Computed values

[r²SCAN+rVV10] pristine W(110), reaction HfCl4 → HfCl3* + Cl* at a full inhibitor layer of HCOOH (bound by HCOOH → CHO2* + ½ H2; 7.4 per nm²), less one molecule per cell,, simulation cell cross-section 1.48 nm² (remark: not checked against measurements): transition-state level, with the zero of energy at the separated reactants = -0.86 eV, E_TS − E_IS, with the adsorbed state as initial state (IS) = 1.10 eV, transition-state energy difference between the inhibited and uninhibited surfaces (inhibited − uninhibited, each at its best site) = 2.16 eV, reaction energy with the products still adsorbed, referenced to the separated reactants = -0.94 eV
[rev-vdW-DF2//r²SCAN+rVV10] (0001) face of beta-Si3N4 carrying 6.0 NH2 and 6.0 NH groups per square nanometer, etch step (*N)2(*NH)GeF + HCl(g) → (*N)2GeClF···*NH2 (HCl adding across the Ge-N back bond (to *NH); Ge in place of the reacting Si atom), supercell cross-section 1.50 nm² (remark: r2SCAN+rVV10 missed its lab check on barriers; a higher saddle may lie on the way): transition-state energy minus the sum of the isolated reactant energies = 0.25 eV, reverse energy barrier ΔE‡ relative to an intermediate = 0.90 eV
[rev-vdW-DF2//r²SCAN+rVV10] amorphous SiO2 with 4.1 OH per nm², reaction O-H* + MoO2Cl2 → O-MoO2Cl* + HCl at a full inhibitor layer of 1,3-diisopropylimidazol-2-ylidene (bound by IiPr + H* → C9H17N2*; 0.7 per nm²), 1.45 nm² cell (remark: not checked against measurements; from a constrained structure, not a true saddle; one patch of a glass that a learned potential made; the slab has a lower form): transition-state level, with the zero of energy at the separated reactants = -0.46 eV, E_TS − E_IS, with the adsorbed state as initial state (IS) = 0.84 eV
[r²SCAN+rVV10] bare Ru(0001), reaction Ru(dmbd)(CO)3 → C9H9O3Ru* + H* (by C-H scission; Ru(dmbd)(CO)3 = tricarbonyl(2,3-dimethylbutadiene)ruthenium) at a full inhibitor layer of butylphosphonic acid (bound by BuPO3H2 → PC4H10O3* + ½ H2; 5.7 per nm²), less one molecule per cell,, 1.57 nm² cell (remark: not checked against measurements; from a constrained structure, not a true saddle; the reference layer relaxed to a lower form): transition-state level, with the zero of energy at the separated reactants = 3.17 eV, E_TS − E_IS, with the adsorbed state as initial state (IS) = 3.61 eV, transition-state energy difference between the inhibited and uninhibited surfaces (inhibited − uninhibited, each at its best site) = 7.02 eV